Li3Ni4Zn4Ga5 in P-43m by DFT (r2SCAN) -> V/N 12.6 Å3/atom
sodium tetrachlorozincate in I-42m by r²SCAN+rVV10 -> V/N 28.6 Å3/atom
Co7Ni in P63/mmc by DFT (r2SCAN) -> V/N 10.7 Å3/atom
LaAcTi2O6 in Imm2 by DFT (r2SCAN) -> V/N 12.6 Å3/atom